| Compound | Symmetry | Theory | Formation energy from the elements [eV per atom] |
|---|---|---|---|
| Pd$_{2}$Ag$_{3}$Au$_{4}$ | C2/m, #12 | r²SCAN | -0.11 |